Computed values

Q: What does HSE06 hybrid DFT give for a P-for-Be substitution in bromellite (BeO) (q = +3) (remark: from a small supercell, whose images affect the defect strongly; the force constants are rough)?
A: The stretching force constant between P and O (the 4 nearest O) is 31.0 eV/Å².